DFT results

Task: estimate the r2SCAN with a full core hole result for an O atom (neighbours Ga at 1.76 Å (which has 3 O), In at 2.06 Å (6 O), Zn at 2.17 Å (5 O); 3.11 Å from the defect) at an O vacancy (charge +2; the missing O was bonded to 2 In and 2 Ga; nearest metals Ga at 2.4 Å, In at 2.5 Å, Ga at 2.6 Å, In at 2.9 Å and In at 3.6 Å) in amorphous mixed oxide of indium, gallium and zinc in the atomic proportions 2:3:1 (1 eV line broadening, absolute energy scale set by the measured peak of ZnO) (remark: not checked against measurements; a learned potential made the glass).
Answer: peak cross-section of the O K-edge absorption (1st of 5 peaks) 0.40 Mb, peak cross-section of the O K-edge absorption (2nd of 5 peaks) 0.74 Mb, peak cross-section of the O K-edge absorption (3rd of 5 peaks) 0.74 Mb, peak cross-section of the O K-edge absorption (4th of 5 peaks) 0.84 Mb and peak cross-section of the O K-edge absorption (5th of 5 peaks) 0.45 Mb

Task: estimate the r2SCAN with a full core hole result for an O atom (neighbours Zn at 1.97 Å (which has 4 O), Zn at 2.02 Å (5 O), In at 2.13 Å (6 O), In at 2.17 Å (6 O)) in amorphous In-Zn mixed oxide with a molar In-to-Zn ratio of 2:1 (pristine structure from quench run 5, 1 eV line broadening, absolute energy scale set by the measured peak of ZnO) (remark: not checked against measurements; a learned potential made the glass).
Answer: peak cross-section of the O K-edge absorption (1st of 3 peaks) 0.99 Mb, peak cross-section of the O K-edge absorption (2nd of 3 peaks) 0.92 Mb and peak cross-section of the O K-edge absorption (3rd of 3 peaks) 0.48 Mb

Q: What does LAK with a full core hole on r2SCAN geometries give for an O atom (neighbours Ga at 1.89 Å (which has 3 O), Ga at 1.89 Å (4 O), Zn at 1.95 Å (4 O); 3.06 Å from the defect) at an O vacancy (charge 0; the missing O was bonded to 3 Ga; nearest metals Ga at 1.3 Å, Ga at 1.8 Å, Ga at 2.9 Å, Zn at 3.4 Å and Ga at 3.5 Å) in amorphous Ga-Zn mixed oxide with a molar Ga-to-Zn ratio of 2:1 (1 eV line broadening, absolute energy scale set by the measured peak of ZnO) (remark: not checked against measurements; a learned potential made the glass; includes a lasting rearrangement of the glass)?
A: The peak cross-section of the O K-edge absorption (1st of 4 peaks) is 1.01 Mb, the peak cross-section of the O K-edge absorption (2nd of 4 peaks) is 1.12 Mb, the peak cross-section of the O K-edge absorption (3rd of 4 peaks) is 0.39 Mb and the peak cross-section of the O K-edge absorption (4th of 4 peaks) is 0.40 Mb.

Q: What does r2SCAN with half a core hole give for an O atom (neighbours Zn at 2.01 Å (which has 4 O), Zn at 2.05 Å (4 O), Zn at 2.05 Å (4 O), In at 2.19 Å (6 O)) in amorphous phase of InGaZnO$_{4}$ (270 K/ps quench) (pristine structure from quench run 5, 1 eV line broadening, absolute energy scale set by the measured peak of ZnO) (remark: not checked against measurements; a learned potential made the glass)?
A: The peak cross-section of the O K-edge absorption (1st of 3 peaks) is 0.91 Mb, the peak cross-section of the O K-edge absorption (2nd of 3 peaks) is 0.96 Mb and the peak cross-section of the O K-edge absorption (3rd of 3 peaks) is 0.69 Mb.

Q: What does r2SCAN with half a core hole give for an O atom (neighbours Ga at 1.76 Å (which has 4 O), Ga at 1.83 Å (5 O)) in amorphous Ga$_{2}$O$_{3}$ (pristine structure from quench run 5, 1 eV line broadening, absolute energy scale set by the measured peak of ZnO) (remark: not checked against measurements; a learned potential made the glass)?
A: The peak cross-section of the O K-edge absorption (1st of 5 peaks) is 1.04 Mb, the peak cross-section of the O K-edge absorption (2nd of 5 peaks) is 1.01 Mb, the peak cross-section of the O K-edge absorption (3rd of 5 peaks) is 0.53 Mb, the peak cross-section of the O K-edge absorption (4th of 5 peaks) is 0.46 Mb and the peak cross-section of the O K-edge absorption (5th of 5 peaks) is 0.45 Mb.

Q: What does r2SCAN with half a core hole give for the mean spectrum of 8 random O atoms in amorphous mixed oxide of indium, gallium and zinc in the atomic proportions 2:1:2 (pristine structure from quench run 5, 1 eV line broadening, absolute energy scale set by the measured peak of ZnO) (remark: not checked against measurements; a learned potential made the glass)?
A: The peak cross-section of the O K-edge absorption (the only peak) is 1.02 Mb.

Q: What does r2SCAN with half a core hole give for an O atom (neighbours Zn at 2.00 Å (which has 4 O), Zn at 2.01 Å (4 O), Zn at 2.03 Å (4 O), Zn at 2.07 Å (4 O)) in amorphous Ga-Zn oxide (Ga:Zn = 1:5) (defect-free, quenched sample 1, 1 eV broadening, energy scale calibrated to ZnO's measured peak) (remark: not checked against measurements; a learned potential made the glass)?
A: The peak cross-section of the O K-edge absorption (1st of 2 peaks) is 1.33 Mb and the peak cross-section of the O K-edge absorption (2nd of 2 peaks) is 0.97 Mb.

Q: What does r2SCAN with a full core hole give for an O atom (neighbours Zn at 1.92 Å (which has 4 O), In at 2.10 Å (5 O), In at 2.25 Å (7 O)) in amorphous In-Zn mixed oxide with a molar In-to-Zn ratio of 1:1 (pristine structure from quench run 7, 1 eV line broadening, absolute energy scale set by the measured peak of ZnO) (remark: not checked against measurements; a learned potential made the glass)?
A: The peak cross-section of the O K-edge absorption (1st of 4 peaks) is 1.03 Mb, the peak cross-section of the O K-edge absorption (2nd of 4 peaks) is 0.64 Mb, the peak cross-section of the O K-edge absorption (3rd of 4 peaks) is 0.61 Mb and the peak cross-section of the O K-edge absorption (4th of 4 peaks) is 0.46 Mb.

Q: What does r2SCAN with a full core hole give for an O atom (of a hydroxyl; neighbours In at 2.08 Å (which has 6 O), In at 2.13 Å (6 O), Zn at 2.15 Å (5 O); H at 1.005 Å; 1.01 Å from the defect) at interstitial H (charge +1; as a hydroxyl; nearest metals In at 2.5 Å, Ga at 2.5 Å, In at 2.6 Å, In at 2.7 Å and Zn at 2.8 Å) in amorphous mixed oxide of indium, gallium and zinc in the atomic proportions 3:1:2 (1 eV line broadening, absolute energy scale set by the measured peak of ZnO) (remark: not checked against measurements; a learned potential made the glass)?
A: The peak cross-section of the O K-edge absorption (1st of 3 peaks) is 0.62 Mb, the peak cross-section of the O K-edge absorption (2nd of 3 peaks) is 1.52 Mb and the peak cross-section of the O K-edge absorption (3rd of 3 peaks) is 0.84 Mb.

Q: What does LAK with a full core hole on r2SCAN geometries give for an O atom (neighbours Ga at 1.91 Å (which has 4 O), Ga at 1.98 Å (4 O), In at 2.19 Å (5 O), In at 2.26 Å (6 O); 2.0 Å from the defect) at an O vacancy (charge +2; the missing O was bonded to 1 In and 2 Ga; nearest metals Ga at 1.8 Å, In at 2.4 Å, Ga at 2.7 Å, Ga at 3.2 Å and In at 3.6 Å) in amorphous In-Ga-Zn oxide (In:Ga:Zn = 1:1:2) (1 eV broadening, energy scale calibrated to ZnO's measured peak) (remark: not checked against measurements; a learned potential made the glass)?
A: The peak cross-section of the O K-edge absorption (1st of 3 peaks) is 1.51 Mb, the peak cross-section of the O K-edge absorption (2nd of 3 peaks) is 0.70 Mb and the peak cross-section of the O K-edge absorption (3rd of 3 peaks) is 0.43 Mb.

Q: What does r2SCAN with half a core hole give for an O atom (neighbours In at 2.10 Å (which has 6 O), In at 2.15 Å (5 O), In at 2.15 Å (6 O), In at 2.34 Å (6 O)) in amorphous In-Zn oxide (In:Zn = 5:1) (defect-free, quenched sample 4, 1 eV broadening, energy scale calibrated to ZnO's measured peak) (remark: not checked against measurements; a learned potential made the glass)?
A: The peak cross-section of the O K-edge absorption (1st of 2 peaks) is 1.29 Mb and the peak cross-section of the O K-edge absorption (2nd of 2 peaks) is 0.94 Mb.

Q: What does r2SCAN with half a core hole give for an O atom (neighbours Zn at 2.00 Å (which has 5 O), Zn at 2.01 Å (4 O), In at 2.03 Å (4 O), Zn at 2.08 Å (4 O)) in amorphous In-Zn mixed oxide with a molar In-to-Zn ratio of 1:5 (pristine structure from quench run 6, 1 eV line broadening, absolute energy scale set by the measured peak of ZnO) (remark: not checked against measurements; a learned potential made the glass)?
A: The peak cross-section of the O K-edge absorption (1st of 3 peaks) is 0.95 Mb, the peak cross-section of the O K-edge absorption (2nd of 3 peaks) is 0.89 Mb and the peak cross-section of the O K-edge absorption (3rd of 3 peaks) is 0.59 Mb.

Task: estimate the LAK with a full core hole on r2SCAN geometries result for an O atom (neighbours Ga at 1.83 Å (which has 4 O), Ga at 1.84 Å (5 O), Ga at 2.02 Å (5 O)) in amorphous In-Ga mixed oxide with a molar In-to-Ga ratio of 1:5 (pristine structure from quench run 4, 1 eV line broadening, absolute energy scale set by the measured peak of ZnO) (remark: not checked against measurements; a learned potential made the glass).
Answer: peak cross-section of the O K-edge absorption (1st of 3 peaks) 0.83 Mb, peak cross-section of the O K-edge absorption (2nd of 3 peaks) 0.90 Mb and peak cross-section of the O K-edge absorption (3rd of 3 peaks) 0.39 Mb

Task: estimate the LAK with a full core hole on r2SCAN geometries result for an O atom (neighbours Ga at 1.91 Å (which has 4 O), Ga at 1.98 Å (4 O), Zn at 2.03 Å (4 O), In at 2.29 Å (5 O); 3.05 Å from the defect) at an O vacancy (charge +2; the missing O was bonded to 2 In and 2 Zn; nearest metals Zn at 2.2 Å, Zn at 2.2 Å, Ga at 2.7 Å, In at 2.8 Å and In at 2.9 Å) in amorphous mixed oxide of indium, gallium and zinc in the atomic proportions 1:1:4 (1 eV line broadening, absolute energy scale set by the measured peak of ZnO) (remark: not checked against measurements; a learned potential made the glass).
Answer: peak cross-section of the O K-edge absorption (1st of 2 peaks) 1.08 Mb and peak cross-section of the O K-edge absorption (2nd of 2 peaks) 0.70 Mb

Q: What does r2SCAN with a full core hole give for an O atom (neighbours Ga at 1.85 Å (which has 4 O), Ga at 1.90 Å (5 O), In at 2.13 Å (6 O)) in amorphous In-Ga mixed oxide with a molar In-to-Ga ratio of 1:2 (pristine structure from quench run 6, 1 eV line broadening, absolute energy scale set by the measured peak of ZnO) (remark: not checked against measurements; a learned potential made the glass)?
A: The peak cross-section of the O K-edge absorption (1st of 3 peaks) is 1.42 Mb, the peak cross-section of the O K-edge absorption (2nd of 3 peaks) is 0.82 Mb and the peak cross-section of the O K-edge absorption (3rd of 3 peaks) is 0.61 Mb.

Q: What does r2SCAN with half a core hole give for an O atom (neighbours Ga at 1.81 Å (which has 4 O), Zn at 1.88 Å (4 O), In at 2.15 Å (5 O); 3.6 Å from the defect) at an O vacancy (charge 0; the missing O was bonded to 2 In and 1 Ga; nearest metals In at 1.7 Å, Ga at 1.8 Å, In at 2.6 Å, Zn at 3.7 Å and Ga at 3.8 Å) in amorphous mixed oxide of indium, gallium and zinc in the atomic proportions 10:1:1 (1 eV line broadening, absolute energy scale set by the measured peak of ZnO) (remark: not checked against measurements; a learned potential made the glass)?
A: The peak cross-section of the O K-edge absorption (1st of 2 peaks) is 1.10 Mb and the peak cross-section of the O K-edge absorption (2nd of 2 peaks) is 0.90 Mb.

Task: estimate the LAK with a full core hole on r2SCAN geometries result for an O atom (neighbours Zn at 1.91 Å (which has 4 O), In at 2.16 Å (5 O), In at 2.24 Å (6 O), In at 2.33 Å (6 O)) in amorphous mixed oxide of indium, gallium and zinc in the atomic proportions 3:2:1 (pristine structure from quench run 2, 1 eV line broadening, absolute energy scale set by the measured peak of ZnO) (remark: not checked against measurements; a learned potential made the glass).
Answer: peak cross-section of the O K-edge absorption (1st of 2 peaks) 1.24 Mb and peak cross-section of the O K-edge absorption (2nd of 2 peaks) 0.82 Mb

Q: What does r2SCAN with a full core hole give for an O atom (neighbours Zn at 2.02 Å (which has 4 O), In at 2.16 Å (5 O), In at 2.16 Å (6 O), In at 2.39 Å (7 O)) in amorphous mixed oxide of indium, gallium and zinc in the atomic proportions 4:1:1 (pristine structure from quench run 6, 1 eV line broadening, absolute energy scale set by the measured peak of ZnO) (remark: not checked against measurements; a learned potential made the glass)?
A: The peak cross-section of the O K-edge absorption (1st of 2 peaks) is 1.01 Mb and the peak cross-section of the O K-edge absorption (2nd of 2 peaks) is 0.97 Mb.

Task: estimate the r2SCAN with a full core hole result for an O atom (of a hydroxyl; neighbours Ga at 1.96 Å (which has 5 O), Zn at 2.00 Å (4 O); H at 0.976 Å; 0.98 Å from the defect) at interstitial H (charge +1; as a hydroxyl; nearest metals Ga at 2.4 Å, Zn at 2.6 Å, Zn at 2.6 Å, Ga at 2.8 Å and Zn at 3.1 Å) in amorphous mixed oxide of indium, gallium and zinc in the atomic proportions 1:3:6 (1 eV line broadening, absolute energy scale set by the measured peak of ZnO) (remark: not checked against measurements; a learned potential made the glass).
Answer: peak cross-section of the O K-edge absorption (1st of 3 peaks) 1.25 Mb, peak cross-section of the O K-edge absorption (2nd of 3 peaks) 1.27 Mb and peak cross-section of the O K-edge absorption (3rd of 3 peaks) 0.52 Mb

Task: estimate the r2SCAN with half a core hole result for an O atom (neighbours Ga at 1.93 Å (which has 4 O), Zn at 1.95 Å (4 O), Zn at 2.07 Å (4 O), In at 2.38 Å (6 O)) in amorphous mixed oxide of indium, gallium and zinc in the atomic proportions 2:1:3 (quenched structure 6 without defects, reorganized into a lower-energy form, spectrum broadened by 1 eV, energy scale aligned using the measured ZnO peak) (remark: not checked against measurements; a learned potential made the glass).
Answer: peak cross-section of the O K-edge absorption (1st of 4 peaks) 1.44 Mb, peak cross-section of the O K-edge absorption (2nd of 4 peaks) 1.07 Mb, peak cross-section of the O K-edge absorption (3rd of 4 peaks) 0.42 Mb and peak cross-section of the O K-edge absorption (4th of 4 peaks) 0.41 Mb

Task: estimate the r2SCAN with half a core hole result for an O atom (neighbours Ga at 1.85 Å (which has 4 O), Ga at 1.90 Å (4 O), Zn at 1.92 Å (4 O); 2.28 Å from the defect) at an O vacancy (charge 0; the missing O was bonded to 1 In, 1 Ga and 2 Zn; nearest metals In at 1.5 Å, Zn at 1.8 Å, Ga at 2.0 Å, Zn at 2.5 Å and Ga at 3.6 Å) in amorphous In-Ga-Zn oxide (In:Ga:Zn = 1:3:2) (1 eV broadening, energy scale calibrated to ZnO's measured peak) (remark: not checked against measurements; a learned potential made the glass).
Answer: peak cross-section of the O K-edge absorption (1st of 2 peaks) 1.19 Mb and peak cross-section of the O K-edge absorption (2nd of 2 peaks) 0.81 Mb

Task: estimate the LAK with a full core hole on r2SCAN geometries result for an O atom (neighbours In at 2.08 Å (which has 4 O), In at 2.20 Å (5 O), In at 2.22 Å (5 O), In at 2.23 Å (5 O); 2.3 Å from the defect) at an O vacancy (charge 0; the missing O was bonded to 3 In; nearest metals In at 1.7 Å, In at 1.9 Å, In at 2.3 Å, In at 3.1 Å and Ga at 3.3 Å) in amorphous mixed oxide of indium, gallium and zinc in the atomic proportions 2:1:1 (1 eV line broadening, absolute energy scale set by the measured peak of ZnO) (remark: not checked against measurements; a learned potential made the glass).
Answer: peak cross-section of the O K-edge absorption (1st of 3 peaks) 0.88 Mb, peak cross-section of the O K-edge absorption (2nd of 3 peaks) 0.80 Mb and peak cross-section of the O K-edge absorption (3rd of 3 peaks) 0.36 Mb

Q: What does LAK with a full core hole on r2SCAN geometries give for an O atom (neighbours Ga at 1.83 Å (which has 4 O), Zn at 1.92 Å (4 O), Zn at 1.98 Å (5 O), Zn at 2.47 Å (5 O)) in amorphous Ga-Zn oxide (Ga:Zn = 1:2) (defect-free, quenched sample 4, 1 eV broadening, energy scale calibrated to ZnO's measured peak) (remark: not checked against measurements; a learned potential made the glass)?
A: The peak cross-section of the O K-edge absorption (1st of 3 peaks) is 1.10 Mb, the peak cross-section of the O K-edge absorption (2nd of 3 peaks) is 0.95 Mb and the peak cross-section of the O K-edge absorption (3rd of 3 peaks) is 0.42 Mb.

Task: estimate the r2SCAN with a full core hole result for an O atom (neighbours Zn at 1.92 Å (which has 4 O), Zn at 1.94 Å (4 O), Zn at 1.95 Å (4 O), Zn at 2.19 Å (4 O)) in amorphous In-Zn mixed oxide with a molar In-to-Zn ratio of 1:3 (pristine structure from quench run 6, 1 eV line broadening, absolute energy scale set by the measured peak of ZnO) (remark: not checked against measurements; a learned potential made the glass).
Answer: peak cross-section of the O K-edge absorption (1st of 4 peaks) 1.00 Mb, peak cross-section of the O K-edge absorption (2nd of 4 peaks) 0.98 Mb, peak cross-section of the O K-edge absorption (3rd of 4 peaks) 0.54 Mb and peak cross-section of the O K-edge absorption (4th of 4 peaks) 0.50 Mb

Q: What does r2SCAN with a full core hole give for an O atom (neighbours In at 2.12 Å (which has 5 O), In at 2.22 Å (6 O), In at 2.26 Å (6 O), In at 2.26 Å (6 O); 2.33 Å from the defect) at an O vacancy (charge +2; the missing O was bonded to 2 In and 1 Ga; nearest metals Ga at 2.3 Å, In at 2.5 Å, In at 2.5 Å, Ga at 2.6 Å and In at 2.9 Å) in amorphous In-Ga mixed oxide with a molar In-to-Ga ratio of 3:1 (1 eV line broadening, absolute energy scale set by the measured peak of ZnO) (remark: not checked against measurements; a learned potential made the glass)?
A: The peak cross-section of the O K-edge absorption (1st of 2 peaks) is 1.21 Mb and the peak cross-section of the O K-edge absorption (2nd of 2 peaks) is 0.77 Mb.

Task: estimate the r2SCAN with a full core hole result for an O atom (neighbours Ga at 1.85 Å (which has 4 O), Ga at 1.88 Å (4 O), Zn at 1.94 Å (4 O)) in amorphous Ga-Zn mixed oxide with a molar Ga-to-Zn ratio of 1:1 (pristine structure from quench run 1, 1 eV line broadening, absolute energy scale set by the measured peak of ZnO) (remark: not checked against measurements; a learned potential made the glass).
Answer: peak cross-section of the O K-edge absorption (1st of 2 peaks) 0.91 Mb and peak cross-section of the O K-edge absorption (2nd of 2 peaks) 1.12 Mb

Task: estimate the LAK with a full core hole on r2SCAN geometries result for an O atom (neighbours Zn at 2.03 Å (which has 5 O), In at 2.06 Å (5 O), In at 2.14 Å (5 O), In at 2.34 Å (6 O)) in amorphous mixed oxide of indium, gallium and zinc in the atomic proportions 5:1:6 (pristine structure from quench run 5, 1 eV line broadening, absolute energy scale set by the measured peak of ZnO) (remark: not checked against measurements; a learned potential made the glass).
Answer: peak cross-section of the O K-edge absorption (1st of 3 peaks) 1.00 Mb, peak cross-section of the O K-edge absorption (2nd of 3 peaks) 0.74 Mb and peak cross-section of the O K-edge absorption (3rd of 3 peaks) 0.36 Mb

Q: What does r2SCAN with half a core hole give for an O atom (neighbours Ga at 1.75 Å (which has 3 O), Zn at 1.98 Å (4 O), In at 2.25 Å (6 O); 3.41 Å from the defect) at an O vacancy (charge +2; the missing O was bonded to 2 In and 1 Ga; nearest metals Ga at 2.4 Å, In at 2.4 Å, In at 2.4 Å, Zn at 3.0 Å and In at 3.6 Å) in amorphous In-Ga-Zn oxide (In:Ga:Zn = 1:2:1) (1 eV broadening, energy scale calibrated to ZnO's measured peak) (remark: not checked against measurements; a learned potential made the glass)?
A: The peak cross-section of the O K-edge absorption (1st of 4 peaks) is 1.09 Mb, the peak cross-section of the O K-edge absorption (2nd of 4 peaks) is 0.93 Mb, the peak cross-section of the O K-edge absorption (3rd of 4 peaks) is 0.85 Mb and the peak cross-section of the O K-edge absorption (4th of 4 peaks) is 0.43 Mb.

Q: What does r2SCAN with a full core hole give for an O atom (of a hydroxyl; neighbours Ga at 1.89 Å (which has 4 O), In at 2.16 Å (5 O), In at 2.61 Å (6 O); H at 1.040 Å; 1.04 Å from the defect) at interstitial H (charge +1; as a hydroxyl; nearest metals Ga at 2.4 Å, Ga at 2.7 Å, In at 2.8 Å, In at 2.8 Å and In at 2.8 Å) in amorphous In-Ga oxide (In:Ga = 1:1) (1 eV broadening, energy scale calibrated to ZnO's measured peak) (remark: not checked against measurements; a learned potential made the glass)?
A: The peak cross-section of the O K-edge absorption (1st of 2 peaks) is 0.87 Mb and the peak cross-section of the O K-edge absorption (2nd of 2 peaks) is 1.31 Mb.

Task: estimate the LAK with a full core hole on r2SCAN geometries result for an O atom (neighbours Ga at 1.89 Å (which has 4 O), In at 2.11 Å (5 O), Ga at 2.16 Å (5 O), In at 2.21 Å (6 O)) in amorphous In-Ga-Zn oxide (In:Ga:Zn = 1:4:1) (defect-free, quenched sample 2, 1 eV broadening, energy scale calibrated to ZnO's measured peak) (remark: not checked against measurements; a learned potential made the glass).
Answer: peak cross-section of the O K-edge absorption (1st of 4 peaks) 1.02 Mb, peak cross-section of the O K-edge absorption (2nd of 4 peaks) 0.98 Mb, peak cross-section of the O K-edge absorption (3rd of 4 peaks) 0.67 Mb and peak cross-section of the O K-edge absorption (4th of 4 peaks) 0.37 Mb

Task: estimate the r2SCAN with a full core hole result for an O atom (of a hydroxyl; neighbours Ga at 1.88 Å (which has 4 O), Zn at 2.15 Å (5 O), In at 2.32 Å (6 O); H at 1.023 Å; 1.02 Å from the defect) at interstitial H (charge +1; as a hydroxyl; nearest metals In at 2.5 Å, Ga at 2.6 Å, Zn at 2.6 Å, In at 2.6 Å and In at 2.7 Å) in amorphous mixed oxide of indium, gallium and zinc in the atomic proportions 3:1:1 (1 eV line broadening, absolute energy scale set by the measured peak of ZnO) (remark: not checked against measurements; a learned potential made the glass).
Answer: peak cross-section of the O K-edge absorption (1st of 2 peaks) 1.02 Mb and peak cross-section of the O K-edge absorption (2nd of 2 peaks) 1.23 Mb

Task: estimate the LAK with a full core hole on r2SCAN geometries result for an O atom (neighbours Ga at 1.89 Å (which has 4 O), Ga at 1.91 Å (4 O), Ga at 1.91 Å (4 O)) in amorphous Ga-Zn mixed oxide with a molar Ga-to-Zn ratio of 5:1 (pristine structure from quench run 4, 1 eV line broadening, absolute energy scale set by the measured peak of ZnO) (remark: not checked against measurements; a learned potential made the glass).
Answer: peak cross-section of the O K-edge absorption (1st of 3 peaks) 1.64 Mb, peak cross-section of the O K-edge absorption (2nd of 3 peaks) 1.09 Mb and peak cross-section of the O K-edge absorption (3rd of 3 peaks) 0.39 Mb